Calculated properties

HSEsol run on AgCd2InSe4 (Cm) finished: calculated bandgap energy = 0.6 eV
HSE06 run on MoCr3Al2C2 (P3m1), -0.5% biaxial strain in the (10-10) plane finished: calculated bandgap energy = 0.0 eV
PBEsol run on Y3Sc2SiTe5 (C2/m), +0.8% biaxial strain in the (010) plane finished: calculated bandgap energy = 0.0 eV
HSE06 run on Ag6Cu3AlIn2 (C2/m) finished: calculated bandgap energy = 0.0 eV